[HSE06 ΔSCF on r2SCAN+rVV10 geometries] (0001)-oriented AlN with three-quarters of a monolayer of fluorine atoms, referenced to the topmost aluminum layer, surface Al atom (bonded to 3 N; 2.1 Å below the adsorbate-free surface's top heavy atom) beside reacted GaMe3 (split into C2H6Ga (on Al and F) and CH3 (on Al)), adsorbed at an areal density of 1.00/nm² (remark: its lab check passed, but had no case like this; the slab has an unscreened polarization field; the slab's own field lowers the top's lines by roughly 0.55 eV against the substrate's; its calibration, in a metal, may not carry over; other products may be lower): Al 2p3/2 binding energy (referenced to the vacuum level of the adsorbate-free surface, calibrated to one measured line) = 80.75 eV
[HSE06 ΔSCF on r2SCAN+rVV10 geometries] α-cristobalite SiO2(101) with 4.9 Si-H per nm², Al atom (bonded to 3 Cl, and to O of the surface) of intact adsorbed AlCl3, coverage 0.61 per nm² (remark: its lab check passed, but had no case like this; its calibration, in a metal, may not carry over): Al 2p3/2 binding energy (referenced to the vacuum level of the adsorbate-free surface, calibrated to one measured line) = 80.62 eV
[PBEsol ΔSCF on r2SCAN+rVV10 geometries] adsorbate-free Al(111), surface Al atom (bonded to 9 Al, and to C of the adsorbate; 0.1 Å above the adsorbate-free surface's top heavy atom) beside reacted hexafluorobutadiene (split into 2 × F (on Al) and C4F4 (on Al)), adsorbed at an areal density of 0.91/nm² (remark: its lab check passed, but had no case like this; other products may be lower): Al 2p3/2 BE (vs. EF, one-point calibration to experiment) = 72.81 eV, XPS chemical shift of Al 2p3/2 from the substrate component = 0.16 eV
[PBEsol ΔSCF on r2SCAN+rVV10 geometries] bare α-Al2O3(0001), surface Al atom (bonded to 4 O, and to Cl of the adsorbate; 0.8 Å above the adsorbate-free surface's top heavy atom) beside reacted WOCl4 (split into Cl2OW (on Al and O) and 2 × Cl (on Al)), coverage 0.73 per nm² (remark: its lab check passed, but had no case like this; its calibration, in a metal, may not carry over; other products may be lower): Al 2p3/2 binding energy (referenced to the vacuum level of the adsorbate-free surface, calibrated to one measured line) = 78.60 eV
[r2SCAN ΔSCF on r2SCAN+rVV10 geometries] fluorinated (-111) surface of monoclinic HfO2 with 18.3 F atoms per nm², Al atom (bonded to O and 2 C, and to F of the surface) of intact adsorbed AlMe2(OiPr), adsorbed at an areal density of 0.76/nm² (remark: its lab check passed, but had no case like this; the surface is metastable, as it has a lower form; its calibration, in a metal, may not carry over; a bond of the surface opens): Al 2p3/2 binding energy (referenced to the vacuum level of the adsorbate-free surface, calibrated to one measured line) = 80.30 eV
[PBEsol ΔSCF on r2SCAN+rVV10 geometries] adsorbate-free Cu(111), Al atom (bonded to 3 H and N, and to 3 Cu of the surface) of intact adsorbed AlH3(NMe3), adsorbed at an areal density of 1.14/nm² (remark: its lab check passed, but had no case like this; its calibration, in a metal, may not carry over; at best metastable, as a reacted form is lower): Al 2p3/2 BE (vs. EF, one-point calibration to experiment) = 73.21 eV
[PBEsol ΔSCF on r2SCAN+rVV10 geometries] bare NiAl(110), surface Al atom (bonded to 6 Ni and 4 Al, and to Cl and W of the adsorbate; 0.1 Å above the adsorbate-free surface's top heavy atom) beside intact adsorbed WCl6, coverage 1.08 per nm² (remark: its lab check passed, but had no case like this; partly dissociated, with a bond stretched by over 18%; may be in another magnetic state; its calibration, in a metal, may not carry over; at best metastable, as a reacted form is lower): Al 2p3/2 BE (vs. EF, one-point calibration to experiment) = 72.82 eV
[r2SCAN ΔSCF on r2SCAN+rVV10 geometries] β-Si3N4(0001) surface with 6.0 F and 6.0 NH per nm², Al atom (bonded to O and 2 C, and to F of the surface) of intact adsorbed AlMe2(OiPr), adsorbed at an areal density of 0.67/nm² (remark: its lab check passed, but had no case like this; its calibration, in a metal, may not carry over; at best metastable, as a reacted form is lower): Al 2p3/2 binding energy (referenced to the vacuum level of the adsorbate-free surface, calibrated to one measured line) = 78.48 eV
[RPBE ΔSCF on r2SCAN+rVV10 geometries] bare RuAl(110), surface Al atom (bonded to 6 Ru and 3 Al, and to 2 C of the adsorbate; 0.2 Å below the adsorbate-free surface's top heavy atom) beside intact adsorbed RuCp2, coverage 1.00 per nm² (remark: its lab check passed, but had no case like this; partly dissociated, with a bond stretched by over 18%; its calibration, in a metal, may not carry over; at best metastable, as a reacted form is lower): Al 2p3/2 BE (vs. EF, one-point calibration to experiment) = 72.07 eV